Simulation summary

Q: What does GW (G0W0@r²SCAN) give for a neutral Ca monovacancy (V_{Ca}) in BaCa2P2 [P-3m1, no. 164] (periodic cell with 45 atoms)?
A: The calculated widest DOS gap near the Fermi level EF is 1.487 eV.